## Pt2PdCu3 (P4/mmm)
r2SCAN results
density of states N(E) averaged over approximately EF ± 0.2 eV: 0.836 states/eV per atom

## HfRhGe(10-10) surface (P-62m), 5.7 Å film
PBEsol results
E_surf: 2.53 J/m^2

## MoMnFeAl(110) surface (F-43m), 8.2 Å film
r2SCAN results
remark: doubtful
E_vac − EF: 4.67 eV

## Sc2Se3 (R-3m), 2D sheet, 1 layer
r2SCAN+rVV10 results
electron affinity χ: 4.87 eV

## KAuSe (Cmcm), (010) surface, 16.3 Å film
optB86b-vdW results
electron affinity χ: 2.64 eV

## AgCoF4(010) surface (Cmmm), 7.2 Å film
r2SCAN results
remark: not the ground state
calculated electronic band gap: 0.49 eV

## Rh2CuSi (P4/mmm), substitutional Ga on the Si site, 1 in 8
r2SCAN+SOC results
density of states N(E) averaged over approximately EF ± 0.4 eV: 0.497 states/eV per atom

## V5MnFe4(101) surface (P4/mmm), 11.1 Å film
PBEsol results
E_surf: 3.37 J/m^2

## W2S3Te, V substituting for W (next to 5 S and 1 Te) in a sheet, 1 in 12
r2SCAN results
total magnetization of the cell: 1 μB
highest spin moment of any atom: 0.653 μB

## Np2TaRh9 (P-3m1)
HSE06 results
density of states N(E) averaged over approximately EF ± 0.4 eV: 0.571 states/eV per atom
spin polarisation of the electronic states near the Fermi level: 6.84 %
highest spin moment of any atom: 2.873 μB

## RbMg4Sb3 (R-3m), neutral Sb vacancy (8-fold site), 32-atom cell, from the pure elements
r2SCAN+D3(BJ)-ATM results
formation enthalpy: 3.47 eV

## La2Ni3AuAs4 (P-4m2), neutral La vacancy, 30-atom cell, from the pure elements
PET-OMat-S (machine-learned potential) results
formation enthalpy: 4.07 eV